Calculated properties

According to r2SCAN ΔSCF on r2SCAN+rVV10 geometries, a surface P atom (bonded to 3 In; level with the surface's top heavy atom; one of 6 alike) of bare InP(110) has a core-level P 2p3/2 binding energy (from the vacuum level, calibrated to one measured line) of 133.15 eV, a core-level P 2p3/2 binding-energy shift (relative to the substrate's own line) of -0.17 eV, an initial-state part of the P 2p3/2 shift (relative to the substrate's own line) of -0.26 eV and a final-state (screening) part of the P 2p3/2 shift (relative to the substrate's own line) of 0.09 eV.

According to PBEsol ΔSCF on r2SCAN+rVV10 geometries, a P atom (in C4H10O3P; bonded to 3 O and C) of reacted BuPO3H2 (split into C4H10O3P (on Hf) and H (on O)) on hydroxylated monoclinic HfO2(-111), with 2.3 terminal OH and 2.3 bridging OH per nm² (coverage 0.76 per nm²) (remark: its lab check passed, but had no case like this; other products may be lower) has a core-level P 2p3/2 binding energy (from the vacuum level of the adsorbate-free surface, calibrated to one measured line) of 138.08 eV.

At the RPBE ΔSCF on r2SCAN+rVV10 geometries level, a P atom (bonded to 3 H, and to Ru of the surface) of intact adsorbed PH3 on bare (0001)-oriented ruthenium surface (adsorbate coverage of 0.99 per nm²) (remark: its lab check passed, but had no case like this; at best metastable, as a reacted form is lower) shows a core-level P 2p3/2 binding energy (from the Fermi level, calibrated to one measured line) of 130.63 eV.

At the r2SCAN ΔSCF on r2SCAN+rVV10 geometries level, a P atom (bonded to 3 H, and to Ir of the surface) of intact adsorbed PH3 on bare (111)-oriented iridium surface (adsorbate coverage of 0.98 per nm²) (remark: its lab check passed, but had no case like this; at best metastable, as a reacted form is lower) shows a core-level P 2p3/2 binding energy (from the Fermi level, calibrated to one measured line) of 130.85 eV.

According to r2SCAN ΔSCF on HSE06 geometries, the mean line of the regular P atoms inside the InP in a stack of HfO2 on indium-terminated (001) InP (remark: one small model of the interface) has a core-level P 2p3/2 binding energy (from the valence band maximum of InP, calibrated to one measured line) of 127.83 eV.

According to PBEsol ΔSCF on r2SCAN+rVV10 geometries, a P atom (in Cl2P; bonded to 2 Cl, and to O of the surface) of reacted PCl3 (split into Cl2P (on O) and HCl (with H from the slab, with no bond to the surface)) on a-Al2O3 (7.2 OH/nm²) (adsorbate coverage of 0.90 per nm²) (remark: its lab check passed, but had no case like this; one small patch, and a learned potential made the glass; the surface is metastable, as it has a lower form; other products may be lower) has a core-level P 2p3/2 binding energy (from the vacuum level of the adsorbate-free surface, calibrated to one measured line) of 137.81 eV.

According to r2SCAN ΔSCF on r2SCAN+rVV10 geometries, a P atom (in HP; bonded to H, and to 3 Rh of the surface) of reacted PH3 (split into HP (on Rh) and 2 × H (on Rh)) on bare (111)-oriented rhodium surface (adsorbate coverage of 1.01 per nm²) (remark: its lab check passed, but had no case like this; other products may be lower) has a core-level P 2p3/2 binding energy (from the Fermi level, calibrated to one measured line) of 129.29 eV.

According to RPBE ΔSCF on r2SCAN+rVV10 geometries, a P atom (in HP; bonded to H, and to 2 Ru of the surface) of reacted PH3 (split into HP (on Ru) and 2 × H (on Ru)) on bare RuAl(110) (coverage 1.00 per nm²) (remark: its lab check passed, but had no case like this; other products may be lower) has a core-level P 2p3/2 binding energy (from the Fermi level, calibrated to one measured line) of 129.10 eV.